Relaxed structures from a DFT study of these cases:
- atomic B on the Rh(100) surface; 1.7 B atoms/nm²
- subsurface interstitial B under the Rh(100) surface; 1.7 B atoms/nm²
- inward diffusion of B at the Rh(100) surface; 1.7 B atoms/nm²
- outward diffusion of B at the Rh(100) surface; 1.7 B atoms/nm²
- the transition state for diffusion of B into the Rh(100) surface; 1.7 B atoms/nm²

They can include metastable forms, forms that only their symmetry keeps from distorting, and reference structures, such as a clean host or a free molecule. Many lattices were held, and may come from another functional. Learned potentials proposed many of the starting structures, and made any amorphous part.

A slab (1 B and 48 Rh atoms), relaxed in rev-vdW-DF2 with the first 16 atoms held:
49
Lattice="7.6136 0 0 0 7.6136 0 0 0 23" pbc="T T F"
Rh 1.903 0 5.5
Rh 5.71 0 5.5
Rh 0 1.903 5.5
Rh 3.807 1.903 5.5
Rh 1.903 3.807 5.5
Rh 5.71 3.807 5.5
Rh 0 5.71 5.5
Rh 3.807 5.71 5.5
Rh 0 0 7.403
Rh 3.807 0 7.403
Rh 1.903 1.903 7.403
Rh 5.71 1.903 7.403
Rh 0 3.807 7.403
Rh 3.807 3.807 7.403
Rh 1.903 5.71 7.403
Rh 5.71 5.71 7.403
Rh 1.908 0.001 9.295
Rh 5.705 0.001 9.295
Rh 0 1.901 9.302
Rh 3.807 1.9 9.296
Rh 1.902 3.806 9.301
Rh 5.711 3.806 9.301
Rh 0 5.707 9.301
Rh 3.807 5.716 9.295
Rh 3.807 0.001 11.23
Rh 1.91 1.899 11.214
Rh 5.703 1.899 11.215
Rh 0 3.806 11.225
Rh 3.807 3.806 11.175
Rh 1.905 5.715 11.214
Rh 5.708 5.715 11.215
Rh 0 7.607 11.176
Rh 1.907 0 13.134
Rh 5.707 0 13.134
Rh 0 1.854 13.128
Rh 3.807 1.91 13.148
Rh 1.938 3.816 13.137
Rh 5.676 3.816 13.137
Rh 0 5.74 13.139
Rh 3.807 5.715 13.124
B 0 3.745 13.99
Rh 0 0.009 14.976
Rh 3.807 0.007 14.965
Rh 1.871 1.939 14.984
Rh 5.742 1.939 14.984
Rh 3.806 3.816 14.977
Rh 1.909 5.719 14.994
Rh 5.706 5.718 14.995
Rh 0.003 4.175 15.86

A slab (1 B and 48 Rh atoms), relaxed in rev-vdW-DF2 with the first 16 atoms held:
49
Lattice="7.6136 0 0 0 7.6136 0 0 0 23" pbc="T T F"
Rh 1.903 0 5.5
Rh 5.71 0 5.5
Rh 0 1.903 5.5
Rh 3.807 1.903 5.5
Rh 1.903 3.807 5.5
Rh 5.71 3.807 5.5
Rh 0 5.71 5.5
Rh 3.807 5.71 5.5
Rh 0 0 7.403
Rh 3.807 0 7.403
Rh 1.903 1.903 7.403
Rh 5.71 1.903 7.403
Rh 0 3.807 7.403
Rh 3.807 3.807 7.403
Rh 1.903 5.71 7.403
Rh 5.71 5.71 7.403
Rh 0.002 1.903 9.302
Rh 3.805 1.903 9.302
Rh 1.903 3.809 9.292
Rh 5.71 3.809 9.302
Rh 0.002 5.71 9.292
Rh 3.805 5.71 9.292
Rh 1.903 7.611 9.292
Rh 5.71 7.612 9.302
Rh 1.903 1.903 11.197
Rh 5.71 1.903 11.187
Rh 0.013 3.82 11.218
Rh 3.794 3.82 11.218
Rh 1.904 5.711 11.228
Rh 5.71 5.71 11.197
Rh 0.013 7.601 11.218
Rh 3.794 7.601 11.218
Rh 0.126 1.904 13.156
Rh 3.681 1.904 13.155
Rh 1.904 3.833 13.155
Rh 5.71 3.933 13.156
Rh 0.027 5.71 13.155
Rh 3.78 5.71 13.155
Rh 5.71 7.487 13.156
Rh 1.903 7.587 13.155
B 5.71 1.903 13.309
Rh 1.904 1.903 15.024
Rh 0.013 3.82 15.02
Rh 3.795 3.819 15.019
Rh 1.904 5.711 15
Rh 5.71 5.71 15.024
Rh 0.012 7.601 15.019
Rh 3.796 7.602 15.02
Rh 5.712 1.906 15.273

A slab (1 B and 48 Rh atoms), relaxed in rev-vdW-DF2 with the first 16 atoms held:
49
Lattice="7.6136 0 0 0 7.6136 0 0 0 23" pbc="T T F"
Rh 1.903 0 5.5
Rh 5.71 0 5.5
Rh 0 1.903 5.5
Rh 3.807 1.903 5.5
Rh 1.903 3.807 5.5
Rh 5.71 3.807 5.5
Rh 0 5.71 5.5
Rh 3.807 5.71 5.5
Rh 0 0 7.403
Rh 3.807 0 7.403
Rh 1.903 1.903 7.403
Rh 5.71 1.903 7.403
Rh 0 3.807 7.403
Rh 3.807 3.807 7.403
Rh 1.903 5.71 7.403
Rh 5.71 5.71 7.403
Rh 5.711 0.001 9.302
Rh 0.003 1.903 9.302
Rh 3.811 1.903 9.302
Rh 1.903 3.812 9.294
Rh 5.712 3.806 9.302
Rh 0.004 5.71 9.296
Rh 3.801 5.71 9.294
Rh 1.903 7.608 9.294
Rh 1.91 1.903 11.173
Rh 5.712 1.903 11.225
Rh 0.005 3.815 11.214
Rh 3.802 3.811 11.214
Rh 1.902 5.71 11.232
Rh 5.711 5.71 11.175
Rh 0.005 7.606 11.214
Rh 3.802 7.61 11.215
Rh 0.055 1.903 13.124
Rh 3.774 1.903 13.134
Rh 1.905 3.812 13.137
Rh 5.702 3.846 13.133
Rh 3.8 5.71 13.131
Rh 1.905 7.608 13.137
Rh 5.702 7.574 13.133
Rh 7.608 5.71 13.155
B 5.764 1.904 13.961
Rh 3.81 0.01 14.998
Rh 7.573 0.04 14.987
Rh 1.897 1.903 14.975
Rh 3.812 3.796 14.998
Rh 7.573 3.767 14.987
Rh 1.897 5.71 14.968
Rh 5.699 5.71 14.977
Rh 5.419 1.903 15.845

A slab (1 B and 48 Rh atoms), relaxed in rev-vdW-DF2 with the first 16 atoms held:
49
Lattice="7.6136 0 0 0 7.6136 0 0 0 23" pbc="T T F"
Rh 1.903 0 5.5
Rh 5.71 0 5.5
Rh 0 1.903 5.5
Rh 3.807 1.903 5.5
Rh 1.903 3.807 5.5
Rh 5.71 3.807 5.5
Rh 0 5.71 5.5
Rh 3.807 5.71 5.5
Rh 0 0 7.403
Rh 3.807 0 7.403
Rh 1.903 1.903 7.403
Rh 5.71 1.903 7.403
Rh 0 3.807 7.403
Rh 3.807 3.807 7.403
Rh 1.903 5.71 7.403
Rh 5.71 5.71 7.403
Rh 5.709 -0.001 9.295
Rh 0 1.903 9.299
Rh 3.807 1.903 9.297
Rh 1.905 3.808 9.295
Rh 5.709 3.808 9.295
Rh 0 5.71 9.297
Rh 3.807 5.71 9.292
Rh 1.905 7.612 9.295
Rh 0 0.009 11.226
Rh 3.807 0.002 11.215
Rh 1.894 1.903 11.226
Rh 5.72 1.903 11.225
Rh 0.001 3.798 11.226
Rh 3.807 3.804 11.215
Rh 1.902 5.71 11.214
Rh 5.712 5.71 11.213
Rh 0.003 1.903 13.129
Rh 3.808 1.903 13.089
Rh 1.908 3.812 13.124
Rh 5.708 3.812 13.121
Rh 0 5.71 13.087
Rh 3.807 5.71 13.104
Rh 1.908 7.609 13.124
Rh 5.708 7.609 13.121
Rh 3.81 3.829 14.939
Rh 1.925 5.711 14.94
Rh 5.686 5.71 14.939
Rh 3.81 7.591 14.939
Rh 2.02 1.903 15.041
Rh 5.608 1.903 15.027
Rh 7.613 3.919 15.039
Rh 7.612 7.502 15.039
B 0.009 1.904 15.378

A slab (1 B and 48 Rh atoms), relaxed in rev-vdW-DF2 with the first 16 atoms held:
49
Lattice="7.6136 0 0 0 7.6136 0 0 0 23" pbc="T T F"
Rh 1.903 0 5.5
Rh 5.71 0 5.5
Rh 0 1.903 5.5
Rh 3.807 1.903 5.5
Rh 1.903 3.807 5.5
Rh 5.71 3.807 5.5
Rh 0 5.71 5.5
Rh 3.807 5.71 5.5
Rh 0 0 7.403
Rh 3.807 0 7.403
Rh 1.903 1.903 7.403
Rh 5.71 1.903 7.403
Rh 0 3.807 7.403
Rh 3.807 3.807 7.403
Rh 1.903 5.71 7.403
Rh 5.71 5.71 7.403
Rh 3.807 5.71 9.218
Rh 1.89 0.014 9.301
Rh 5.724 0.014 9.301
Rh 0 1.903 9.311
Rh 3.807 1.903 9.285
Rh 1.89 3.793 9.301
Rh 5.724 3.793 9.301
Rh 0 5.71 9.285
Rh 0 0.028 11.266
Rh 3.807 0.128 11.256
Rh 1.875 1.903 11.266
Rh 5.739 1.903 11.266
Rh 3.806 3.679 11.256
Rh 0 3.778 11.266
Rh 1.775 5.71 11.257
B 3.807 5.71 11.284
Rh 5.838 5.71 11.256
Rh 1.897 0.006 13.209
Rh 5.716 0.006 13.208
Rh 0 1.903 13.19
Rh 3.807 1.903 13.214
Rh 1.897 3.8 13.208
Rh 5.716 3.8 13.208
Rh 0 5.71 13.214
Rh 3.805 5.709 13.334
Rh 0 0.007 15.035
Rh 1.895 1.904 15.035
Rh 5.718 1.903 15.035
Rh 7.612 3.799 15.035
Rh 3.807 0.028 15.054
Rh 3.807 3.778 15.055
Rh 1.875 5.709 15.054
Rh 5.737 5.71 15.053

A slab (1 B and 48 Rh atoms), relaxed in rev-vdW-DF2 with the first 16 atoms held:
49
Lattice="7.6136 0 0 0 7.6136 0 0 0 23" pbc="T T F"
Rh 1.903 0 5.5
Rh 5.71 0 5.5
Rh 0 1.903 5.5
Rh 3.807 1.903 5.5
Rh 1.903 3.807 5.5
Rh 5.71 3.807 5.5
Rh 0 5.71 5.5
Rh 3.807 5.71 5.5
Rh 0 0 7.403
Rh 3.807 0 7.403
Rh 1.903 1.903 7.403
Rh 5.71 1.903 7.403
Rh 0 3.807 7.403
Rh 3.807 3.807 7.403
Rh 1.903 5.71 7.403
Rh 5.71 5.71 7.403
Rh 1.901 0 9.292
Rh 5.712 0 9.293
Rh 3.807 1.902 9.301
Rh 7.613 1.9 9.292
Rh 1.902 3.807 9.303
Rh 5.711 3.807 9.302
Rh 0 5.713 9.292
Rh 3.807 5.712 9.303
Rh 0.001 0 11.229
Rh 3.807 0 11.197
Rh 1.891 1.891 11.217
Rh 5.724 1.89 11.218
Rh 0 3.807 11.194
Rh 3.808 3.806 11.192
Rh 1.892 5.723 11.216
Rh 5.723 5.723 11.218
Rh 1.878 0.002 13.155
Rh 3.808 1.775 13.158
Rh 0.001 1.878 13.152
Rh 1.778 3.809 13.151
Rh 5.837 3.808 13.152
Rh 0.002 5.738 13.153
Rh 3.807 5.835 13.157
Rh 5.738 7.612 13.156
B 3.808 3.804 13.317
Rh 0.004 0.002 14.997
Rh 1.891 1.898 15.017
Rh 5.725 1.892 15.018
Rh -0.001 3.808 15.021
Rh 1.891 5.721 15.019
Rh 5.725 5.722 15.019
Rh 3.808 7.609 15.025
Rh 3.812 3.812 15.28
